Simulation summary

* ReSTe (R3m): PBE+D3(BJ) density of electronic states g(E) within roughly 0.2 eV on either side of the Fermi level 0.809 states/eV per atom, average band velocity magnitude at E_F 2.924 10⁵ m/s
* Ag₂Nb₂O₃Se₃ (R3), at 16 gigapascals: PBEsol (remark: doubtful) density of electronic states g(E) within roughly 0.2 eV on either side of the Fermi level 0.281 states/eV per atom